Simulation summary

| Crystal | Symmetry | System | Theory | Remark | Result |
|---|---|---|---|---|---|
| amorphous In-Zn oxide (In:Zn = 1:1) | - | O atom (bonded to 2 In and 2 Zn; 3.21 Å from the defect) at interstitial H (charge +1; as a hydroxyl; nearest metals Zn at 2.5 Å, Zn at 2.5 Å, In at 2.6 Å, Zn at 2.9 Å and Zn at 2.9 Å) | r2SCAN | not checked against measurements; a learned potential made the glass; without the cell's charged background, about 0.2 eV higher per unit of positive charge; with the core hole its sign may differ | initial-state O 1s binding-energy shift (relative to its element's mean in the defect-free film) 0.07 eV; initial-state O 1s binding-energy shift (relative to the same atom without the defect) 0.01 eV |
| amorphous In-Zn oxide (In:Zn = 2:1) | - | In atom (bonded to 6 O; 3.68 Å from the defect) at an O vacancy (charge +2; the missing O was bonded to 4 In; nearest metals In at 2.3 Å, In at 2.4 Å, In at 2.5 Å, In at 2.8 Å and Zn at 3.4 Å) | HSE06 on r2SCAN geometries | such values missed their lab check, which had only other elements; a learned potential made the glass | quadrupole coupling C_Q of ¹¹⁵In -279 MHz |
| tetragonal rutile SnO2 | - | N substitutional on O adjacent to a N substitutional on O, charge 0, spin 1, about C2h symmetry, nucleus: Sn with 6 O at 2.06 to 2.07 Å, 3.79 Å from the atom with the most spin, mean of 4 alike | HSE06 | the isotropic part lacks core polarization | isotropic ¹¹⁹Sn hyperfine coupling a 6.51 MHz; axial ¹¹⁹Sn hyperfine coupling b (A∥ = a + 2b) -0.57 MHz |
| wurtzite ZnO | P6_3mc | Ga substitutional on Zn adjacent to a Cu substitutional on Zn, most favourable atomic arrangement for each defect charge | DD-r2SCAN | not checked against measurements | relaxation volume (charge 0) 0.8 Å³; slope of the formation energy with tensile biaxial strain in the (001) plane (charge 0) 0 meV/%; slope of the formation energy with tensile strain under uniaxial stress along [100] (charge 0, minimum over orientations) -4 meV/%; slope of the formation energy with tensile strain under uniaxial stress along [100] (charge 0, maximum over orientations) 3 meV/% |